Crystal & Symmetry & Case & Method & Remark & Result \\
\hline
monoclinic Se$_{4}$Sn$_{2}$TaTe$_{2}$ & C2/m & ε$_{biax}$ = +1% in the (001) plane & r²SCAN+D3(BJ) & - & electronic density of states near the Fermi level (within about 0.2 eV) 0.309 states/eV per atom \\
tetragonal Cu$_{3}$PtGa$_{4}$ intermetallic & P4/mmm & at the lattice parameters of Ir$_{3}$PtGa$_{4}$ & DFT-LDA & - & electronic density of states near the Fermi level (within about 0.2 eV) 0.369 states/eV per atom \\
CoPt2NiAl4 & Cmmm & - & r2SCAN meta-GGA & - & electronic density of states near the Fermi level (within about 0.2 eV) 0.444 states/eV per atom \\
tetragonal TaAl$_{2}$W$_{3}$ intermetallic & P4/mmm & - & TPSS & - & electronic density of states near the Fermi level (within about 0.2 eV) 0.695 states/eV per atom \\
tetragonal Ga$_{2}$Al intermetallic & P4/mmm & - & DFT (PBEsol) & doubtful & electronic density of states near the Fermi level (within about 0.2 eV) 0.412 states/eV per atom \\
half-Heusler BiCuMg & - & - & r2SCAN meta-GGA & - & electronic density of states near the Fermi level (within about 0.2 eV) 0.156 states/eV per atom; average v$_{F}$ 7.625 10⁵ m/s \\
rhombohedral TiF (titanium(I) fluoride) & R$\bar{3}$m & ε$_{biax}$ = -1% in the (0001) plane & DFT-LDA & - & electronic density of states near the Fermi level (within about 0.2 eV) 0.330 states/eV per atom; average v$_{F}$ 1.837 10⁵ m/s \\
tetragonal PdNi$_{2}$Ga intermetallic & P4/mmm & +1.6% (110) biaxial strain, out-of-plane dimension fixed & DFT (PBEsol) & - & electronic density of states near the Fermi level (within about 0.2 eV) 0.925 states/eV per atom; average v$_{F}$ 2.488 10⁵ m/s; DOS spin polarization near E$_{F}$ -46.82 %; maximum spin magnetic moment on a single atom 0.359 μ_B; energy relative to the unstrained structure 8.407 meV per atom; average in-plane stress (σ$_{xx}$ + σ$_{yy}$)/2 (tensile > 0) 6.633 GPa \\
monoclinic AuGa intermetallic & P2$_{1}$/m & at the lattice parameters of AuSn & rev-vdW-DF2 & - & electronic density of states near the Fermi level (within about 0.2 eV) 0.343 states/eV per atom; average v$_{F}$ 9.082 10⁵ m/s \\
tetragonal WCo$_{2}$Cu intermetallic & I4/mmm & - & PBEsol+SOC & - & electronic density of states near the Fermi level (within about 0.2 eV) 0.568 states/eV per atom \\
cubic CrMn$_{2}$Ni intermetallic & Fm$\bar{3}$m & +3.6% (001) biaxial strain, out-of-plane dimension fixed & PBEsol+SOC & doubtful & electronic density of states near the Fermi level (within about 0.2 eV) 1.168 states/eV per atom; maximum spin magnetic moment on a single atom 2.722 μ_B; maximum absolute site-resolved orbital moment m$_{orb}$ 0.044 μ_B \\
orthorhombic CSi$_{2}$ & Imm2 & - & DFT-LDA & - & electronic density of states near the Fermi level (within about 0.2 eV) 0.129 states/eV per atom \\
Ti3C & Immm & - & DFT-LDA & - & electronic density of states near the Fermi level (within about 0.2 eV) 0.976 states/eV per atom; average v$_{F}$ 2.179 10⁵ m/s \\
tetragonal TiTa$_{2}$W$_{5}$ intermetallic & I4/mmm & - & DFT (PBEsol) & - & electronic density of states near the Fermi level (within about 0.2 eV) 0.797 states/eV per atom \\
tetragonal HfNi$_{6}$Sb (hafnium nickel antimonide) & P4/mmm & - & DFT-LDA & - & electronic density of states near the Fermi level (within about 0.2 eV) 0.454 states/eV per atom \\
D022 Ni$_{3}$V & - & under +2.25% shear between [100] and [001] & DFT (PBEsol) & - & electronic density of states near the Fermi level (within about 0.2 eV) 0.661 states/eV per atom; average v$_{F}$ 2.732 10⁵ m/s; energy relative to the unstrained structure 2.649 meV per atom; τ$_{shear}$ 3.498 GPa \\
cubic CaMgLa$_{2}$ intermetallic & Fm$\bar{3}$m & - & MS-PBEl & - & electronic density of states near the Fermi level (within about 0.2 eV) 0.917 states/eV per atom; average v$_{F}$ 3.741 10⁵ m/s \\
orthorhombic Y$_{2}$PtP (yttrium platinum phosphide) & Amm2 & - & LDA (VWN) & - & electronic density of states near the Fermi level (within about 0.2 eV) 0.483 states/eV per atom; average v$_{F}$ 4.005 10⁵ m/s \\
tetragonal TaPdZn$_{2}$ intermetallic & P4/mmm & - & rVV10 & - & electronic density of states near the Fermi level (within about 0.2 eV) 0.409 states/eV per atom; average v$_{F}$ 5.332 10⁵ m/s \\
TiPdNiGa & F-43m & - & r²SCAN+rVV10 & - & electronic density of states near the Fermi level (within about 0.2 eV) 0.781 states/eV per atom; average v$_{F}$ 3.028 10⁵ m/s \\
tetragonal Hf$_{3}$TiRh$_{2}$ intermetallic & P4/mmm & - & r2SCAN meta-GGA & - & electronic density of states near the Fermi level (within about 0.2 eV) 0.858 states/eV per atom; direction-averaged Drude plasma frequency 4.012 eV; in-plane Drude plasma frequency 4.524 eV; Drude plasma frequency for light polarized along c 2.710 eV; mean ρ$_{0}$ × λ over crystal directions 12.08 10⁻¹⁶ Ω m²; (ρλ)_ab 9.524 10⁻¹⁶ Ω m² \\
cubic CaPdAg$_{4}$ intermetallic & F$\bar{4}$3m & ε$_{biax}$ = +1% in the (111) plane & r2SCAN meta-GGA & - & electronic density of states near the Fermi level (within about 0.2 eV) 0.265 states/eV per atom; energy relative to the unstrained structure 1.585 meV per atom; average in-plane stress (σ$_{xx}$ + σ$_{yy}$)/2 (tensile > 0) 1.308 GPa \\
tetragonal Nb$_{8}$Cr intermetallic & I4/mmm & - & rev-vdW-DF2 & - & electronic density of states near the Fermi level (within about 0.2 eV) 1.380 states/eV per atom \\
trigonal Hf$_{2}$N (dihafnium nitride) & P$\bar{3}$m1 & - & HSEsol & - & electronic density of states near the Fermi level (within about 0.2 eV) 0.552 states/eV per atom; average v$_{F}$ 4.023 10⁵ m/s \\